{"compound": "rutile titanium dioxide", "space_group": "No. 136", "system": "chromium-for-titanium substitution (Cr_Ti), charge +1, spin 1/2, about C1 symmetry, nucleus: Cr with 6 O at 1.62 to 2.25 Å, part of the defect and with the most spin", "method": "HSE06", "remark": "transition-metal guests' couplings missed their lab check; the orbital term is left out, and may be large", "⁵³Cr isotropic HFCC a_iso [MHz]": 27.0, "⁵³Cr dipolar hyperfine coupling A_dip (A∥ = A_iso + 2A_dip) [MHz]": 27.4}